DFT results

rev-vdW-DF2 predicts that the loss of Cl from Al(CH3CH(CH2)CH3)3Cl* to form Al(CH3CH(CH2)CH3)3* + Cl* on the NiAl(110) facet with a mixed aluminum–nickel top layer has an Al–Cl distance in the transition state, breaking bond of 4.03 Å, a ν_imag of the transition state (magnitude, slab frozen) of 15 cm^-1, a net charge on the adsorbate at the saddle point (Bader partitioning) of -0.88 e and a change in forward activation energy on including zero-point energy of -0.02 eV.

PBE0-D3(BJ)//ωB97X-D3(BJ) predicts that the gas-phase dissociative electron attachment e⁻ + YCl2(OMe) → YCl2 + OCH3⁻ (remark: not checked against measurements) has a thermochemical reaction threshold ΔE(0 K) of 3.47 eV.

transition-state theory on rev-vdW-DF2 on r²SCAN+rVV10 geometries predicts that one HCl molecule in organosilicate glass (SiCOH) with two methyl groups to three Si (modelled as Si27C18O45H54) (remark: not checked against measurements; the glass is a bond-switching model; uncertain by an order of magnitude or more; a real film may be far more permeable; in some cells one of the path's saddles is unconfirmed, so the barrier may be too low, or a lower path may be missing, or the top is approximate, as no saddle converged, or what the saddle joins is unconfirmed) has a base-10 logarithm of the dilute-gas permeability P in mol/(m s Pa) at 200 °C, median across 5 cells of -16.5 and a base-10 logarithm of the dilute-gas permeability P in mol/(m s Pa) at 400 °C, median across 5 cells of -15.8.

HSE06 predicts that LaRuGe in P4/nmm, no. 129 (r2SCAN structure) has a ballistic conductance per unit area across the (001) plane of 0.490 ×10¹⁵ S/m², a ballistic conductance per unit area across the (100) plane of 0.403 ×10¹⁵ S/m², a ballistic conductance per unit area across the (110) plane of 0.420 ×10¹⁵ S/m², a ballistic conductance per unit area across the (101) plane of 0.460 ×10¹⁵ S/m² and a ballistic conductance per unit area across the (111) plane of 0.444 ×10¹⁵ S/m².

ωB97M-V//ωB97X-D3(BJ) gives the gas-phase dissociation SnCl4(NMe3)⁻ → SnCl3(NMe3)⁻ (as loosely held pieces) + Cl (remark: not checked against measurements) a ΔE_diss(0 K) of 2.14 eV.

r²SCAN+rVV10 predicts that single Cr atom on freestanding 1T-SnS2 monolayer with two S vacancies at nearest sites on opposite faces (at its deepest site) has a distance from the sheet's mid-plane of 0.01 Å, a Bader charge of Cr of 1.17 e, a site-projected moment of Cr (Hirshfeld scheme) of 3.57 Bohr magnetons, a total magnetisation of 4 Bohr magnetons and a nearest-neighbor Cr–S distance of 2.40 Å.

harmonic transition-state theory on optB88-vdW//rev-vdW-DF2 gives the reaction TaCp(CO)* → Ta(CO)* + (Cp)* on N-terminated ε-TaN(10-11) (remark: the same calculation in rev-vdW-DF2 missed its lab check on barriers; no saddle, and the path may rise further) a 200 °C forward rate constant, log10(k/s⁻¹) of -2.8, a 300 °C forward rate constant, log10(k/s⁻¹) of -0.2, a 400 °C forward rate constant, log10(k/s⁻¹) of 1.7 and a 300 °C reverse rate constant per site at unit coverages, log10(k/s⁻¹) of 11.9.

LAK on r²SCAN geometries gives the 96 O atoms in amorphous In-Ga-Zn oxide (In:Ga:Zn = 1:3:2) (defect-free, quenched sample 2) (remark: such values missed their lab check; a learned potential made the glass) a mean absolute ¹⁷O quadrupolar coupling constant C_Q over all sites of 4.01 MHz, a mean absolute ¹⁷O quadrupolar coupling constant C_Q over the 67 sites coordinated by 3 metal atoms of 4.61 MHz and a mean absolute ¹⁷O quadrupolar coupling constant C_Q over the 29 sites coordinated by 4 metal atoms of 2.63 MHz.

r²SCAN+rVV10 gives a freestanding Hf0.5Zr0.5O2 membrane with (110) faces and 4 cation layers, derived from the tetragonal P42/nmc polymorph (indexed on a 3.6 × 3.6 × 5.2 Å cell, Hf and Zr in alternate planes, in-plane lattice relaxed, with areas as cut, bare, held to its symmetry) (remark: not checked against measurements; keeps its phase only while its symmetry is held; the k-mesh can miss a band edge) an average bulk-based EA of the two surfaces of 3.57 eV.

HSE06 gives a vacancy of S beside a vacancy of S in the same plane in free-standing monolayer WSSe (Janus 2H) a preferred charge state when the Fermi level lies at the middle of the band gap of 0.00 e, an upper limit of the stable charge-state range of 0.00 e and a lower limit of the stable charge-state range of -1 e.

r²SCAN+rVV10 gives a 3-atom Mo cluster on Si(111), with one CH3 on each top Si atom (lowest flat-lying form) (remark: the flat form isn't level) a shortest Mo-Mo internuclear distance in the cluster of 2.16 Å, a d_min to surface H of 2.29 Å, a qB(cluster) of 0.16 e, a net spin magnetization of the cluster by Hirshfeld partitioning of 1.8 Bohr magnetons and an E_adh, frozen free-cluster reference (positive = bound) of 0.72 eV.

ωB97X-D3(BJ) predicts that the transition state of the gas-phase ligand exchange NbI5 + AlH(CH3)2 → NbHI4 + Al(CH3)2I (singlet path, step 2 of 2) has an unsigned imaginary frequency νi of 79 cm^-1, a bond length d_Nb–Al of the additional bond between the two reacting species of 3.27 Å, a Mayer bond order (MBO) of the additional Nb–Al bond linking the reactants of 0.19, a bond length d_I–Al of the additional bond between the two reacting species of 3.12 Å, a Mayer bond order (MBO) of the additional I–Al bond linking the reactants of 0.19 and an overall charge on the first reactant's atoms by Hirshfeld (stockholder) partitioning of 0.08 e.

LDA predicts that the perovskite modification of SmScO3 (stress-free, space group Pnma, pseudocubic axes a ≤ b ≤ c) (remark: not checked against measurements) has an average cation–anion–cation bond angle between linked octahedra of 143.2 degrees and a maximum absolute deviation of the lattice angles α, β, γ from 90° of 2.7 degrees.

HSE06 on r²SCAN geometries gives an H atom (neighbours Zn at 1.64 Å (which has 3 O), In at 2.05 Å (4 O); nearest O at 2.51 and 2.68 Å) at interstitial H (charge -1; as H on metal; nearest metals Zn at 1.6 Å, In at 2.0 Å, Zn at 2.8 Å, Zn at 3.5 Å and Zn at 3.6 Å) in amorphous multicomponent oxide with In, Ga and Zn cations in a mole ratio of 2:1:2 (remark: such values missed their lab check, which had only other elements; a learned potential made the glass; usually not the lowest form at this charge) a ²H quadrupole coupling constant C_Q of 0.045 MHz and an asymmetry parameter η of the electric field gradient tensor of 0.68.

RPBE on rescaled r²SCAN geometries predicts that a freestanding 1.9 nm (111) film of Ag in Fm-3m, no. 225 (8 atomic layers, 300 K, current along [1-21]) (remark: not checked against measurements) has a ballistic conductance per unit width of 20.4 G₀/nm, a Sharvin conductance per unit area of 0.815 ×10¹⁵ S/m², a ballistic G/A as a fraction of the bulk value of 0.982 and a ratio of electrical conductivity to that of the bulk for a common constant relaxation time of 0.961.

r²SCAN gives interstitial H in amorphous In-Ga-Zn-O with an In:Ga:Zn atomic ratio of 2:1:3 (162-atom sample no. 7) (remark: a learned potential made the glass; the activation energy is too high, to judge by measurements) a migration energy for long-range transport measured from the global-minimum site, charge state +1 of 1.26 eV.

detailed balance with unit sticking on r²SCAN+rVV10//rev-vdW-DF2 predicts that Hacac adsorbed on Al-terminated θ-CuAl2(001) (Hacac: acetylacetone (enol)) (remark: the same calculation in rev-vdW-DF2 missed its lab check on binding energies) has a log10 k_des(200 °C) in s⁻¹ of -2.4, a log10 k_des(300 °C) in s⁻¹ of 1.4 and a log10 k_des(400 °C) in s⁻¹ of 4.0.

r²SCAN predicts that an O atom (bonded to 3 In; 3.09 Å from the defect) at an O vacancy holding one H (charge +1; as H on metal; the missing O was bonded to 1 In and 2 Ga; nearest metals Ga at 1.7 Å, In at 2.2 Å, Ga at 2.4 Å, Ga at 2.7 Å and Ga at 3.5 Å) in a-InGaO (In:Ga = 3:1) (remark: not checked against measurements; a learned potential made the glass; without the cell's charged background, about 0.2 eV higher per unit of positive charge; with the core hole its sign may differ) has an initial-state chemical shift of the O 1s binding energy from its mean in the defect-free film of -0.20 eV and an O 1s BE shift (initial state only, same atom, defective minus pristine) of 0.21 eV.

r²SCAN+rVV10 predicts that antipolar orthorhombic (Pbca) ZrO2 with Y on 6.25% of the cation sites and Nb on 6.25% of the cation sites (clamped to the polar phase's (001) plane at -2% biaxial strain, in its own lowest orientation, one quasi-random Zr28Y2Nb2O64 cell) has an effective coordination number of yttrium of 6.8, an average bond length lav of Y of 2.267 Å, an effective coordination number of zirconium of 6.8, an average bond length lav of Zr of 2.149 Å, an effective coordination number of niobium of 6.6 and an average bond length lav of Nb of 2.052 Å.

rev-vdW-DF2 gives the elementary step MoO2I2* + * → MoO2I* + I* on tetragonal MoSi2(112) with Si termination (remark: this method missed its lab check; the barrier may be too low, as DFT didn't follow the whole path) an energy of the activated complex relative to the reactant in the gas phase of -3.22 eV.

r²SCAN ΔSCF predicts that interstitial Li in wurtzite GaN in P63mc (charge +1, atom: Ga with 4 N at 1.89 to 2.01 Å and 1 Li at 2.32 Å, 2.3 Å from the defect) (remark: such values missed their lab check, which had only other elements) has a Ga 2p core-level binding energy shift from the defect-free crystal of 0.63 eV, a Ga 2p BE shift due to initial-state effects, relative to the perfect lattice of 0.69 eV and a final-state term of the Ga 2p CLS (referenced to the defect-free bulk) of -0.06 eV.

HSE06 gives the nitrogen interstitial (N(i)) in 2H-WS2 (remark: a lower state may be missing; this method missed its lab check) a (1-/0) level relative to the valence band maximum of 0.67 eV and a (1-/0) level's depth below the conduction band minimum of 0.92 eV.

harmonic transition-state theory on rev-vdW-DF2 predicts that the reaction CoH* → Co* + H* on Si-terminated CoSi2(111) (remark: this method missed its lab check on barriers) has a 200 °C forward rate constant, log10(k/s⁻¹) of 11.3, a 300 °C forward rate constant, log10(k/s⁻¹) of 11.6, a 400 °C forward rate constant, log10(k/s⁻¹) of 11.9 and a 300 °C reverse rate constant per site at unit coverages, log10(k/s⁻¹) of 11.0.

DD-RSH-CAM predicts that the fluorine interstitial (F(i)) in tetragonal PbTiO3 (remark: a lower state may be missing; not converged with the cell's size; the guest may have taken a host atom's site; this method missed its lab check) has a (1+/2+) level relative to the valence band maximum of 0.32 eV and a (1+/2+) level's depth below the conduction band minimum of 3.56 eV.

r²SCAN+rVV10 gives a free-standing (100) film of 6 cation layers cut from antipolar orthorhombic (Pbca) HfO2 (indexed on a 10.0 × 5.2 × 5.0 Å cell, with 2 H2O taken up on each face per 26 Å² cell) (remark: not checked against measurements) a mean nearest-neighbor cation–anion distance in cation layer 1 from the surface (two-face average) of 2.119 Å, a mean nearest-neighbor cation–anion distance in cation layer 2 from the surface (two-face average) of 2.133 Å and a mean nearest-neighbor cation–anion distance in cation layer 3 from the surface (two-face average) of 2.132 Å.

LAK on r²SCAN geometries gives an O atom (bonded to 1 In and 3 Zn; 2.28 Å from the defect) at interstitial H (charge +1; as a hydroxyl; nearest metals In at 2.5 Å, Zn at 2.5 Å, Zn at 2.5 Å, Zn at 2.7 Å and In at 2.8 Å) in amorphous In-Ga-Zn oxide (In:Ga:Zn = 1:1:4) (remark: such values missed their lab check; a learned potential made the glass; includes a lasting rearrangement of the glass) a ¹⁷O NMR quadrupolar coupling parameter C_Q of 3.14 MHz.

HSE06-D3(BJ)//r²SCAN+rVV10 predicts that the reaction nPrCOOH → C4H7O2* + H* (by O-H scission, opening one of the surface's Si-N bonds; nPrCOOH = butanoic acid) on amorphous Si3N4 film surface with NH2 and NH site densities of 4.3 and 4.3 nm⁻², respectively (1.16 nm² cell) (remark: r2SCAN+rVV10 missed its lab check on barriers; its edge-sharing tetrahedra may be unusually reactive; one patch of a glass that a learned potential made; the slab has a lower form) has a reaction barrier from the adsorbed state of 0.50 eV and a transition-state energy referenced to the reactants at infinite separation of -0.69 eV.

a mean-field microkinetic model on RPBE//rev-vdW-DF2 (worse than guessing on published processes) predicts that thermal ALD of PtSi on Si-terminated PtSi(011) (b < a < c setting) using Pt(PF3)4 followed by Si2H6 (doses: 10 Pa for 2 s then 100 Pa for 10 s, with 5 s purges) (remark: this model missed its lab check; growth from the precursor alone may be false; its growth probably isn't truly self-limited; saturation is unsure, as dense layers rebuild the surface; no growth of PtSi; that may be false, as this functional puts deposition too far uphill) has a net growth per cycle (GPC) of Pt at 100 °C of 0.00 atoms/nm², a net growth per cycle (GPC) of Si at 100 °C of 0.00 atoms/nm², a net growth per cycle (GPC) of Pt at 200 °C of 0.00 atoms/nm², a net growth per cycle (GPC) of Si at 200 °C of 0.00 atoms/nm², a net growth per cycle (GPC) of Pt at 300 °C of 0.00 atoms/nm² and a net growth per cycle (GPC) of Si at 300 °C of 0.00 atoms/nm².

r²SCAN predicts that an In atom (bonded to 6 O; 3.62 Å from the defect) at interstitial H (charge -1; as H on metal; nearest metals Zn at 1.7 Å, In at 1.8 Å, In at 2.8 Å, Ga at 3.3 Å and Zn at 3.5 Å) in amorphous InGaZnO4 generated with a cooling rate of 3 K/ps (remark: such values missed their lab check, which had only other elements; a learned potential made the glass; usually not the lowest form at this charge) has a ¹¹⁵In NQCC (C_Q) of -175 MHz and an asymmetry parameter η of the electric field gradient tensor of 0.43.

HSE06+D3(BJ) gives the hydrogen interstitial (H_i) in the vicinity of the monolayer WS2/a-HfO2 interface (0.4 Å into the monolayer WS2 from interface 2, bonded to 1 O at charge +1, bonded to 1 Hf at charge -1) (remark: one site in one model; a metastable level; this method missed its lab check) a CTL (0/-1) referenced to the VBM of single-layer WS2 of 0.92 eV, a transition level below conduction band of monolayer WS2 (0/-1) of 1.15 eV, a 0/-1 trap level above the valence band edge of amorphous HfO2 of 2.27 eV and a (0/-1) charge transition level below the CBM of amorphous HfO2 of 3.29 eV.

r²SCAN on HSE06 geometries predicts that substitutional phosphorus on the oxygen site (P(O)) in corundum (Al2O3) (charge 0, spin 1/2, about C2 symmetry, nucleus: O with 4 Al at 1.86 to 2.03 Å, 2.73 Å from the atom with the most spin, mean of 2 alike) (remark: in a test radical the isotropic part was over 25% off the all-electron value) has an isotropic hyperfine interaction with the oxygen-17 nucleus of -10.3 MHz and an anisotropic ¹⁷O hyperfine coupling constant b (A∥ = a + 2b) of -4.30 MHz.

r²SCAN-D4//ωB97X-D3(BJ) predicts that the gas-phase dissociative ionization e⁻ + IrCl(PF3) → IrCl + PF3⁺ + 2 e⁻ (remark: not checked against measurements) has a thermochemical reaction threshold ΔE(0 K) of 13.64 eV.